Calculations on a (100)-oriented surface of Y₂MnAsO₈ [I4̄m2] (film thickness 7.1 Å) with HSE06 hybrid DFT yield a mean distance to the nearest neighbour of 1.771 Å, a distance between the film's outermost nuclei of 6.138 Å and a shortest distance between two atoms of 1.608 Å. With SG4, we obtain for a (101̄0)-oriented surface of Zr₂MoB₆ [P6/mmm] (film thickness 13.9 Å) a density of states within about 0.2 eV of the Fermi level of 0.402 states/eV per atom. Calculations on SnTe₂ [P4₂/nmc] with r2SCAN+D3(BJ) yield an elastic constant C44 of 7.20 GPa and a Poisson's ratio (Hill average) of 0.327. Calculations on a Ga_Al center (site 2 of 5) in InAl₅P₂Sb₄ [Cm] (with 20% gallium) with HSE06 hybrid DFT yield a lattice constant a of 18.50 Å, a lattice constant b of 4.239 Å and a mean distance from the doped site to its 4 nearest neighbours of 2.595 Å. Calculations on a free-standing 2D crystal of Ni₅SiSe₂ [I4/mmm] (1 monolayer) with r2SCAN+D3(BJ) yield a formation energy of -0.36 eV per atom. With DFT-LDA, we obtain for a V_In× center (next to 4 P) in In₃Ga₄P₃As₄ [R3m] (42-atom simulation cell, with respect to the elemental phases) (remark: doubtful: it includes the strain energy of another functional's geometry) a formation energy of 4.09 eV. With rSCAN, we obtain for MnZnGa₄O₈ [F4̄3m] (remark: doubtful: it includes the strain energy of another functional's geometry) a formation energy of -2.05 eV per atom. With HSE06+D3(BJ), we obtain for a free-standing 2D crystal of TaSn₂Se₆ [C2/m] (1 monolayer) a density of states within about 0.2 eV of the Fermi level of 0.143 states/eV per atom. Calculations on a (112̄0)-oriented surface of AgAlSe₂ [R3̄m] (film thickness 7.4 Å) with DFT-LDA yield an electron affinity of 4.43 eV. With AK13, we obtain for Hg₃Mg₆Se₄S₂Te₃ [Cm] an electron effective mass of 0.27 electron masses. Calculations on a Ta_Nb center (site 2 of 3) in Nb₅Ir₄Zn [P4/mmm] (1 out of 20) with DFT (PBEsol) yield a density of states within about 0.4 eV of the Fermi level of 0.792 states/eV per atom. With DFT (PBEsol), we obtain for K4Si2AsP3 [Cm] a formation energy of -0.48 eV per atom. With PET-OMat-S (machine-learned potential), we obtain for Ba₃MoO₆ [C2/m] a shear modulus (Hill average) of 19.32 GPa, a Young's modulus (Hill average) of 54.05 GPa, a Poisson's ratio (Hill average) of 0.399, a longitudinal speed of sound in a polycrystal of 4.475 km/s, a transverse speed of sound in a polycrystal of 1.836 km/s and an elastic Debye temperature of 238.3 K. With PET-OMAD-S (machine-learned potential), we obtain for a Pt_Ag center in Sr₆AgCu [P3̄1c] (1 out of 4) a substitution energy of -1.67 eV. With DFT (PBEsol), we obtain for a (100)-oriented surface of Cs₂MoOBr₅ [I4mm] (film thickness 11.2 Å) a magnetic moment of 0.11 μB per atom. Calculations on a (100)-oriented surface of Mg₄Rh₃Cu [I4/mmm] (film thickness 10.9 Å) with r2SCAN meta-GGA yield a work function of 4.17 eV.